tetragonal rutile SnO₂, Os-for-Sn substitution, total magnetization (μB): 2 for q = +2, 3 for q = +1, metastable minimum for q = +2 | HISS (remark: such barriers missed their lab check, and real ones can be far lower) | classical e⁻ capture barrier (CCD curve crossing, q_initial = +2): 0.95 eV | ΔEb for e⁻ capture (Marcus), initial charge state +2: 1.13 eV | activation barrier for capture of a hole at charge +1, Marcus model: 0.00 eV